binary-encounter-Bethe (BEB) theory on Hartree-Fock orbitals with an ωB97M-V threshold gives gaseous PHF (name: fluorohydridophosphorus) (remark: this method missed its lab check) a maximum total electron-impact ionization cross section of 4.53 Å².

r²SCAN ΔSCF on r²SCAN+rVV10 geometries predicts that a C atom (bonded to H, 2 C and Ru, and to Zr of the surface) of intact adsorbed Ru(EtCp)2 on hydroxylated monoclinic ZrO2(-111) surface (4.5 bridging OH/nm²) (adsorbate coverage of 0.75 per nm²) (remark: not checked against measurements) has a core-level C 1s binding-energy shift (relative to C bonded to H, 2 C and Ru in gaseous Ru(EtCp)2, 1.43, 1.43 and 2.18 Å from its heavy neighbours) of -0.69 eV, an initial-state part of the C 1s shift (relative to C bonded to H, 2 C and Ru in gaseous Ru(EtCp)2, 1.43, 1.43 and 2.18 Å from its heavy neighbours) of 0.36 eV and a final-state (screening) part of the C 1s shift (relative to C bonded to H, 2 C and Ru in gaseous Ru(EtCp)2, 1.43, 1.43 and 2.18 Å from its heavy neighbours) of -1.05 eV.